the YSc5P6(010) surface [C2/m] (5.6 Å film) was studied in r2SCAN, where its E_vac − EF equals 4.37 eV.